Simulation summary

Formula; Space group; Method; Remark; Calculated VBM–CBM gap [eV]; experiment
Al4CON2; No. 121; GW (G0W0@r2SCAN); -; 3.70; -
Pb(BF4)Cl; Pmn21; HSE06; -; 5.68; -
Mg2SrP2; No. 164; HSE06; -; 2.11; -
B1 SrO; -; DD-RSH-CAM with spin-orbit coupling; -; 6.36; band gap = 5.7 eV
ReTeSe; No. 216; HSE06; -; 0.63; -
Al4GaAgS8; No. 216; HSE06; -; 1.23; -
ZnSmPO; No. 166; HSE06; 4f levels left out; 2.02; -
NaSmTe2; R-3m; HSE06; 4f levels left out; 1.79; -